Calculated properties

GeO2 on (110) germanium, Ge atom (bonded to 4 O at 1.72 to 1.74 Å; 5.6 Å into the amorphous GeO2 from the interface) in a stack
functional: r²SCAN ΔSCF on HSE06 geometries
remark: atoms' shifts narrowly missed their lab check; one small model of the interface; includes this model's interface dipole
germanium 2p binding energy minus its average over the interior of the Ge layer: 2.09 eV

monoclinic HfO2 (space group P21/c), Mo on Hf's site, charge -3, spin 1/2, about C1 symmetry, nucleus: Hf with 7 O at 1.99 to 2.41 Å and 1 Mo at 2.74 Å, 2.74 Å from the atom with the most spin
functional: DD-PBE0 on HSE06 geometries
remark: hardly checked against measurements for such a metal; this charge is never the stable one; the isotropic part lacks core polarization
¹⁷⁷Hf isotropic hyperfine parameter a_iso: -19.8 MHz
axial hyperfine constant b of hafnium-177 with A∥ = a + 2b: -0.76 MHz

a-InGaZnO4 obtained at a quenching rate of 3 K ps⁻¹, In atom (bonded to 6 O; 3.90 Å from the defect) (the lower in coupling of 2 such) at an O vacancy holding one H (charge -1; as H on metal; the missing O was bonded to 1 In, 1 Ga and 1 Zn; nearest metals In at 1.7 Å, Ga at 1.8 Å, Zn at 2.1 Å, Zn at 2.8 Å and Ga at 3.1 Å)
functional: LAK on r²SCAN geometries
remark: such values missed their lab check, which had only other elements; a learned potential made the glass; metals trap two of the electrons, and in HSE06 such forms are almost never as stable as charge +1
C_Q (e²qQ/h) of ¹¹⁵In: 150 MHz

an antiparallel bilayer of HfSe2 in AbC CbA stacking, under a vertical pressure of 2 GPa, sites lettered from the bottom, anions in capitals
functional: HSE06-D3(BJ) on r²SCAN+rVV10 geometries
remark: not checked against measurements; sensitive to the layer spacing, which this method didn't relax
enthalpy difference ΔH with respect to the AbC AcB stacking order: 187.79 meV per unit cell

a single Mo adatom on Ir(111) under 1.5% of biaxial compression
functional: r²SCAN+rVV10
remark: this method missed its lab check on metal adatoms
energy change on adsorbing an isolated atom on the surface (negative if bound): -4.611 eV

atomic neon (one atom) on a freestanding monolayer h-BN nanosheet with a single N-site vacancy, the relaxed defect's two sides differ, and one is called the upper
functional: transition-state theory on HSE06-D3(BJ) on r²SCAN+rVV10 geometries
remark: not checked against measurements; rough, by a factor of ten or more; no tunnelling
log10 of the permeation rate per pore in s⁻¹ from the gas at 1 bar and 25 °C: -99.8
log10 of the permeation rate per pore in s⁻¹ from the gas at 1 bar and 400 °C: -40.9

polar orthorhombic (Pca21) HfO2 with Sn on 18.8% of the cation sites, stress-free, one quasi-random Hf26Sn6O64 cell, single domain, axis 1 the long one and 3 along the polarization as counted from fluorite
functional: PBEsol
remark: not checked against measurements
piezoelectric coefficient e33: -2.24 C/m²
piezoelectric coefficient e31: -3.33 C/m²
piezoelectric coefficient e32: -1.90 C/m²
piezoelectric coefficient e15: -0.52 C/m²
piezoelectric coefficient e24: 0.34 C/m²

GaAs (space group F-43m), antiphase boundary on (110), after sliding sideways from the ideal structure, under 2% compressive biaxial strain in the plane
functional: HSE06 on r²SCAN geometries
remark: not checked against measurements
fault energy per unit area: 528 mJ/m²

OH-covered wurtzite CoO(0001) (5.7 bridging OH/nm²) as a model for the native oxide on Co, reaction [C2H3O2]* + MoCl5 → Cl* + [C2H3O2]MoCl4* at a full inhibitor layer of acetic acid (bound by AcOH + OH* → C2H3O2* + H2O; 5.7 per nm²), A = 1.40 nm² per cell
functional: rev-vdW-DF2//r²SCAN+rVV10
remark: not checked against measurements; from a constrained structure, not a true saddle; its electronic state is in doubt; this method nearly closes the oxide's gap
saddle-point energy relative to the isolated reactants: 0.16 eV

the reaction Hdmap* → dmap* + H* on Al/Ni-terminated NiAl(110), Hdmap: 1-dimethylamino-2-propanol, dmap: 1-dimethylamino-2-propoxide
functional: rev-vdW-DF2
remark: this method missed its lab check
forward barrier E_a,fwd, referenced to the adsorbed reactant: 0.32 eV
apparent activation energy relative to the gas-phase reactant: -0.78 eV

Ru(0001)-(2×2) with 0.25 ML of O in hcp sites, C atom (bonded to O and Ru, and to 3 Ru of the surface; one of 3 alike) of intact adsorbed tricarbonyl(1,3-cyclohexadiene)ruthenium, at a coverage of 0.99/nm²
functional: r²SCAN ΔSCF on r²SCAN+rVV10 geometries
remark: its lab check passed, but had no case like this
Fermi-referenced C 1s XPS binding energy calibrated to a single measured peak: 285.47 eV

Mo(CH2CHCH2)Cp(CO)2 adsorbed on Mo(110)
functional: RPBE//rev-vdW-DF2
remark: the same calculation in rev-vdW-DF2 missed its lab check
binding energy to the surface (negative if bound): -2.33 eV
E_f (vs. Mo(s), CH4(g), H2O(g), H2(g)): 11.39 eV

gaseous RuF(NH2), name: amidofluororuthenium
functional: PBE0-D3(BJ)//ωB97X-D3(BJ)
triplet–quintet electronic energy gap, E(triplet) − E(quintet): 0.45 eV

wz-GaN with a cation-site B concentration of 8.33%, (0001) film under +1% biaxial strain, one quasirandom Ga44B4N48 supercell, lowest of the unconstrained polarization-reversal paths found, 48 f.u. reversed
functional: LDA
remark: not checked against measurements
energy barrier for polarization reversal: 115.9 meV per formula unit

amorphous oxide with a metal composition of In:Ga:Zn = 3:1:1, O atom (bonded to 1 In, 1 Ga and 2 Zn at 1.95 to 2.13 Å), melt-quench model no. 1, without defects
functional: HSE06 on r²SCAN geometries
remark: such values missed their lab check; a learned potential made the glass
¹⁷O C_Q: 2.11 MHz

gaseous SiFI, name: fluoroiodosilylene
functional: ωB97M-V//ωB97X-D3(BJ)
Si 3p weight in the excess-electron MO of the relaxed anion: 86 %
I 5p weight in the excess-electron MO of the relaxed anion: 7 %
F 2p weight in the excess-electron MO of the relaxed anion: 5 %
RMS radius of the excess-electron orbital in the relaxed anion: 2.0 Å

bare RuAl(110) surface, surface Ru atom (bonded to 6 Al and 4 Ru, and to Cl of the adsorbate; level with the adsorbate-free surface's top heavy atom; one of 2 alike) beside reacted SiMe2Cl2 (split into C2H6Si (on Ru) and 2 × Cl (on Al and Ru)), at a coverage of 1.00/nm²
functional: r²SCAN ΔSCF on r²SCAN+rVV10 geometries
remark: its lab check passed, but had no case like this; other products may be lower
Ru 3d5/2 core-level shift with respect to the substrate line: -0.09 eV
initial-state component of the Ru 3d5/2 binding energy shift with respect to the substrate line: 0.01 eV
screening component of the substrate-referenced ruthenium 3d5/2 binding-energy shift: -0.10 eV

c-indium sesquioxide, N interstitial (N_i), charge +1, spin 1, about C1 symmetry, nucleus: In with 6 O at 2.07 to 2.25 Å, 2.94 Å from the atom with the most spin
functional: DD-PBE0 on HSE06 geometries
e²Qq/h of ¹¹⁵In: 254 MHz
Voronoi spin population of the atom: 0.011 electrons

an isolated pair of neutral Cu and Cd atoms, lowest electronic state found, head-on collision, by centre-of-mass energy
functional: scalar-relativistic ωB97M-V
remark: not checked against measurements
distance of closest approach r_0 at E = 1000 eV: 0.618 Å
distance of closest approach r_0 at E = 3000 eV: 0.4468 Å

moly disilicide (space group #139), substitutional Li on the Mo site (Li_Mo)
functional: optB86b-vdW on r²SCAN geometries
remark: not checked against measurements; may not be converged with the cell's size
solution energy of Li relative to bulk Li and bulk Mo: 2.56 eV

an O vacancy in amorphous In-Ga-Zn oxide (In:Ga:Zn = 3:1:2), 168-atom sample no. 3
functional: DD-PBE0 + transition-state theory with r²SCAN prefactors
remark: a learned potential made the glass; not checked against measurements; corrected for the glass's own relaxation
activation energy of the defect's diffusivity at charge +2, 100 to 400 °C: 1.43 eV
Arrhenius pre-exponential of the diffusivity as log10(D_0 in cm²/s), q = +2, T = 100–400 °C: -1.2

otherwise bare Si(001)-2×1 surface with a full top layer of Ge atoms, reaction SiH4(g) → SiH3* + H* (dissociative adsorption) at the two atoms of one dimer (bare Ge and bare Ge), A = 2.36 nm² per surface cell
functional: r²SCAN+rVV10
remark: not checked against measurements
adsorption energy of the reactant before it reacts (negative values mean binding): -0.35 eV
energy of the product relative to the separated reactants: -1.59 eV

cubic diamond (carbon), Pd interstitial migration, path: the lowest for long-range travel, charge 0
functional: r2SCAN
migration barrier: 4.17 eV

aqueous cleavage of the Si-N bond of SiCl(OH)2-NHSiH3 (a cluster model of nitride with leftover Cl) by F⁻, 3 extra explicit H2O, [etchant] = 1 M, associative pathway
functional: ωB97M-V/SMD//B3LYP-D4
remark: this method missed its lab check
G_rel of the reactant complex (RC) at 25 °C, with the infinitely separated reactants set to zero: 11.9 kJ/mol
ΔG of TS1 for Si-F bond formation at 25 °C with respect to the separate reactants: 23.6 kJ/mol
ΔG_IM relative to the sum of the isolated reactants (adduct intermediate, T = 25 °C): -14.7 kJ/mol
relative Gibbs energy of TS2 at 25 °C (Si-N cleavage and 2 H transfers, separated reactants set to zero): 73.4 kJ/mol
Gibbs free energy of the product complex relative to the separated reactants at 25 °C: -31.8 kJ/mol